{"compound": "RhPd3B2", "space_group": "C2/m, no. 12", "method": "r2SCAN", "field gradient Vzz (Rh) [×10²¹ V/m²]": -10.4, "field gradient's asymmetry (Rh)": 0.16}
{"compound": "Sr3Rh7P2", "space_group": "R-3m, no. 166", "method": "r2SCAN", "field gradient Vzz (P) [×10²¹ V/m²]": -1.96, "field gradient's asymmetry (P)": 0.00}
{"compound": "ZrAuAl", "space_group": "P6_3mc, no. 186", "method": "r2SCAN", "field gradient Vzz (Zr) [×10²¹ V/m²]": -6.95, "field gradient's asymmetry (Zr)": 0.00, "quadrupole coupling size (Zr) [MHz]": 29.6, "highest NQR line (Zr) [MHz]": 8.88, "field gradient Vzz (Al) [×10²¹ V/m²]": 2.70, "field gradient's asymmetry (Al)": 0.00}
{"compound": "CdBi2", "space_group": "I4_122, no. 98", "method": "r2SCAN+rVV10", "field gradient Vzz (Cd) [×10²¹ V/m²]": 3.77, "field gradient's asymmetry (Cd)": 0.09, "field gradient Vzz (Bi) [×10²¹ V/m²]": -40.1, "field gradient's asymmetry (Bi)": 0.59, "quadrupole coupling size (Bi) [MHz]": 410, "highest NQR line (Bi) [MHz]": 66.3}
{"compound": "La2InSb", "space_group": "Cmcm, no. 63", "method": "r2SCAN+rVV10", "field gradient Vzz (In) [×10²¹ V/m²]": -9.87, "field gradient's asymmetry (In)": 0.62, "quadrupole coupling size (In) [MHz]": 184, "highest NQR line (In) [MHz]": 29.7, "field gradient Vzz (Sb) [×10²¹ V/m²]": -3.84, "field gradient's asymmetry (Sb)": 0.10}
{"compound": "Ba2MgIn3Ge4", "space_group": "P-4m2, no. 115", "method": "r2SCAN", "field gradient Vzz (Ba) [×10²¹ V/m²]": -1.17, "field gradient's asymmetry (Ba)": 0.98, "quadrupole coupling size (Ba) [MHz]": 6.67, "highest NQR line (Ba) [MHz]": 3.83, "field gradient Vzz (Mg) [×10²¹ V/m²]": 0.10, "field gradient's asymmetry (Mg)": 0.00}
{"compound": "Nb6MnAs2", "space_group": "P-62m", "method": "r2SCAN", "field gradient Vzz (Mn) [×10²¹ V/m²]": 3.82, "field gradient's asymmetry (Mn)": 0.02, "quadrupole coupling size (Mn) [MHz]": 30.5, "highest NQR line (Mn) [MHz]": 9.15, "field gradient Vzz (As) [×10²¹ V/m²]": 1.31, "field gradient's asymmetry (As)": 0.01}
{"compound": "MgZr3Ni8", "space_group": "R3m", "method": "r2SCAN", "field gradient Vzz (Mg) [×10²¹ V/m²]": 0.04, "field gradient's asymmetry (Mg)": 0.00, "quadrupole coupling size (Mg) [MHz]": 0.205, "highest NQR line (Mg) [MHz]": 0.062}
{"compound": "BiGeSbO6", "space_group": "P-31c", "method": "r2SCAN", "field gradient Vzz (O) [×10²¹ V/m²]": -9.57, "field gradient's asymmetry (O)": 0.35, "quadrupole coupling size (O) [MHz]": 5.92, "highest NQR line (O) [MHz]": 1.74}
{"compound": "RhHf2N2", "space_group": "I4/mmm, no. 139", "method": "r2SCAN", "field gradient Vzz (Rh) [×10²¹ V/m²]": 7.24, "field gradient's asymmetry (Rh)": 0.00, "field gradient Vzz (Hf) [×10²¹ V/m²]": 8.58, "field gradient's asymmetry (Hf)": 0.00, "quadrupole coupling size (Hf) [MHz]": 699, "highest NQR line (Hf) [MHz]": 150}
{"compound": "RhPtAu2", "space_group": "P4mm, no. 99", "method": "r2SCAN", "field gradient Vzz (Rh) [×10²¹ V/m²]": -4.25, "field gradient's asymmetry (Rh)": 0.00}
{"compound": "NH4VBP2O8(OH)", "space_group": "P2_1/c, no. 14", "method": "r2SCAN+U", "field gradient Vzz (N) [×10²¹ V/m²]": -0.79, "field gradient's asymmetry (N)": 0.76, "quadrupole coupling size (N) [MHz]": 0.392, "highest NQR line (N) [MHz]": 0.368, "field gradient Vzz (V) [×10²¹ V/m²]": -8.29, "field gradient's asymmetry (V)": 0.27}
{"compound": "Ba2Sc2Sb2S", "space_group": "I4/mmm, no. 139", "method": "r2SCAN+rVV10", "field gradient Vzz (Ba) [×10²¹ V/m²]": -4.77, "field gradient's asymmetry (Ba)": 0.00, "quadrupole coupling size (Ba) [MHz]": 27.2, "highest NQR line (Ba) [MHz]": 13.6, "field gradient Vzz (Sc) [×10²¹ V/m²]": -5.51, "field gradient's asymmetry (Sc)": 0.47}
{"compound": "SrCu3Ga", "space_group": "Imma, no. 74", "method": "r2SCAN", "field gradient Vzz (Sr) [×10²¹ V/m²]": -3.00, "field gradient's asymmetry (Sr)": 0.71, "quadrupole coupling size (Sr) [MHz]": 22.1, "highest NQR line (Sr) [MHz]": 3.53, "field gradient Vzz (Ga) [×10²¹ V/m²]": 6.28, "field gradient's asymmetry (Ga)": 0.53}
{"compound": "PbSnTe2", "space_group": "P4/mmm, no. 123", "method": "r2SCAN+rVV10", "field gradient Vzz (Pb) [×10²¹ V/m²]": -0.32, "field gradient's asymmetry (Pb)": 0.00, "field gradient Vzz (Sn) [×10²¹ V/m²]": 0.146, "field gradient's asymmetry (Sn)": 0.00}
{"compound": "BaIrCuAl5", "space_group": "Imm2, no. 44", "method": "r2SCAN", "field gradient Vzz (Ba) [×10²¹ V/m²]": 10.2, "field gradient's asymmetry (Ba)": 0.55, "quadrupole coupling size (Ba) [MHz]": 57.9, "highest NQR line (Ba) [MHz]": 30.4, "field gradient Vzz (Cu) [×10²¹ V/m²]": 0.81, "field gradient's asymmetry (Cu)": 0.53}
{"compound": "Cs2NaGaP2", "space_group": "Ibam", "method": "r2SCAN+rVV10", "field gradient Vzz (P) [×10²¹ V/m²]": -5.14, "field gradient's asymmetry (P)": 0.38}
{"compound": "Tl2AgCaBr5", "space_group": "Cmc2_1, no. 36", "method": "r2SCAN+rVV10", "field gradient Vzz (Ag) [×10²¹ V/m²]": 10.2, "field gradient's asymmetry (Ag)": 0.46, "field gradient Vzz (Ca) [×10²¹ V/m²]": 0.74, "field gradient's asymmetry (Ca)": 0.16, "quadrupole coupling size (Ca) [MHz]": 0.728, "highest NQR line (Ca) [MHz]": 0.156}
{"compound": "MgAu4Al3", "space_group": "I4/mmm, no. 139", "method": "r2SCAN", "field gradient Vzz (Mg) [×10²¹ V/m²]": -0.07, "field gradient's asymmetry (Mg)": 0.00, "quadrupole coupling size (Mg) [MHz]": 0.335, "highest NQR line (Mg) [MHz]": 0.101}
{"compound": "Cs2LiMnS4", "space_group": "Fddd, no. 70", "method": "r2SCAN+rVV10", "field gradient Vzz (Cs) [×10²¹ V/m²]": 9.11, "field gradient's asymmetry (Cs)": 0.87, "quadrupole coupling size (Cs) [MHz]": 0.756, "highest NQR line (Cs) [MHz]": 0.149, "field gradient Vzz (Li) [×10²¹ V/m²]": -0.051, "field gradient's asymmetry (Li)": 0.10}
{"compound": "Y4N2S3", "space_group": "C2/m, no. 12", "method": "r2SCAN", "field gradient Vzz (N) [×10²¹ V/m²]": -1.99, "field gradient's asymmetry (N)": 0.05, "quadrupole coupling size (N) [MHz]": 0.984, "highest NQR line (N) [MHz]": 0.750}
{"compound": "HfTe5", "space_group": "Cm", "method": "r2SCAN+rVV10", "field gradient Vzz (Hf) [×10²¹ V/m²]": -6.91, "field gradient's asymmetry (Hf)": 0.69, "quadrupole coupling size (Hf) [MHz]": 563, "highest NQR line (Hf) [MHz]": 115}
{"compound": "Ti3Co", "space_group": "I-42m", "method": "r2SCAN", "field gradient Vzz (Co) [×10²¹ V/m²]": 4.79, "field gradient's asymmetry (Co)": 0.86, "quadrupole coupling size (Co) [MHz]": 48.7, "highest NQR line (Co) [MHz]": 9.60}
{"compound": "RbLuHgTe3", "space_group": "Cmcm, no. 63", "method": "r2SCAN+rVV10", "field gradient Vzz (Rb) [×10²¹ V/m²]": 0.82, "field gradient's asymmetry (Rb)": 0.47, "quadrupole coupling size (Rb) [MHz]": 2.64, "highest NQR line (Rb) [MHz]": 1.37, "field gradient Vzz (Lu) [×10²¹ V/m²]": 11.3, "field gradient's asymmetry (Lu)": 0.23}
{"compound": "RhPd2Sn4", "space_group": "C2/m, no. 12", "method": "r2SCAN", "field gradient Vzz (Rh) [×10²¹ V/m²]": 5.01, "field gradient's asymmetry (Rh)": 0.35, "field gradient Vzz (Pd) [×10²¹ V/m²]": 4.45, "field gradient's asymmetry (Pd)": 0.87, "quadrupole coupling size (Pd) [MHz]": 71.0, "highest NQR line (Pd) [MHz]": 19.2}
{"compound": "BiMnO4", "space_group": "Cmcm", "method": "r2SCAN+U", "field gradient Vzz (Bi) [×10²¹ V/m²]": -16.5, "field gradient's asymmetry (Bi)": 0.13, "quadrupole coupling size (Bi) [MHz]": 169, "highest NQR line (Bi) [MHz]": 28.1, "field gradient Vzz (Mn) [×10²¹ V/m²]": -0.82, "field gradient's asymmetry (Mn)": 0.50}
{"compound": "NiPt(BO3)2", "space_group": "R-3, no. 148", "method": "r2SCAN+U", "field gradient Vzz (Ni) [×10²¹ V/m²]": -0.52, "field gradient's asymmetry (Ni)": 0.00, "quadrupole coupling size (Ni) [MHz]": 2.05, "highest NQR line (Ni) [MHz]": 1.03, "field gradient Vzz (B) [×10²¹ V/m²]": 2.72, "field gradient's asymmetry (B)": 0.00}
{"compound": "BiCuF6", "space_group": "R-3, no. 148", "method": "r2SCAN+U", "field gradient Vzz (Bi) [×10²¹ V/m²]": -2.92, "field gradient's asymmetry (Bi)": 0.46, "quadrupole coupling size (Bi) [MHz]": 29.8, "highest NQR line (Bi) [MHz]": 4.88, "field gradient Vzz (Cu) [×10²¹ V/m²]": -0.28, "field gradient's asymmetry (Cu)": 0.24}
{"compound": "C18H22MgO14", "space_group": "P-1, no. 2", "method": "r2SCAN+rVV10", "field gradient Vzz (Mg) [×10²¹ V/m²]": -0.78, "field gradient's asymmetry (Mg)": 0.65, "quadrupole coupling size (Mg) [MHz]": 3.76, "highest NQR line (Mg) [MHz]": 1.05}
{"compound": "SrAg2Sn2", "space_group": "C2/m, no. 12", "method": "r2SCAN", "field gradient Vzz (Sn) [×10²¹ V/m²]": 7.44, "field gradient's asymmetry (Sn)": 0.02}
{"compound": "Zr5Rh3", "space_group": "P63/mcm", "method": "r2SCAN", "field gradient Vzz (Rh) [×10²¹ V/m²]": -3.18, "field gradient's asymmetry (Rh)": 0.22}
{"compound": "YScSe3", "space_group": "Pnma", "method": "r2SCAN", "field gradient Vzz (Y) [×10²¹ V/m²]": -6.53, "field gradient's asymmetry (Y)": 0.61, "field gradient Vzz (Sc) [×10²¹ V/m²]": -1.31, "field gradient's asymmetry (Sc)": 0.84, "quadrupole coupling size (Sc) [MHz]": 6.95, "highest NQR line (Sc) [MHz]": 1.37}